Bi1 Ge1 Sc1 Se2 Te2 in Pmm2 by PBE (remark: doubtful: the cell and its end members may not have kept one structure) -> energy of mixing from GeSc2Se2Te2 and GeBi2Se2Te2 in the Pmm2 structure 3.478 meV/atom
Mo1 S4 W1 in Cm by PET-OMat-S+D3(BJ) (machine-learned potential) -> formation energy -0.98 eV/atom
As1 Ga2 N1(11-20) slab in P3m1, 3.6 Å thick by PET-MAD-S 1.6 (machine-learned potential) -> surface energy 0.11 J/m2
TiNbO4 in I-4m2, (100) surface, 3.9 Å film by PBE -> mean distance to the nearest neighbour 1.879 Å, distance between the film's outermost nuclei 2.331 Å, shortest distance between two atoms 1.808 Å
Ge4 N8 Si1 Sn1 in R3m, neutral H interstitial (H_i), 28-site supercell by PBE -> largest shift of a host atom 0.378 Å
BN in P-6m2, sheet, 4 layers by non-SCC DFTB+LJ (tight binding) -> hole mass (harmonic mean over directions) 0.655 m_e
Ag2 W3(010) slab in Fmmm, 6.7 Å thick by AM05 -> work function 4.47 eV
BiI3-type ferric chloride by optB88-vdW (remark: not the ground state) -> net magnetic moment 1.25 μB/atom
S1 Sb2 Se1 Te1 in R3m, 2D sheet, 2-layer stack by PBE+D3 (remark: doubtful) -> ionization energy 5.97 eV
MgYGa in P-62m, (10-10) surface, 6.2 Å film by LDA -> density of states within about 0.2 eV of the Fermi level 1.049 states/eV per atom
VCrCl6, sheet by PBEsol -> work function 5.79 eV
Mg2 O8 Pt3(0001) slab in R-3m, 4.8 Å thick by PBE -> ionization energy 4.33 eV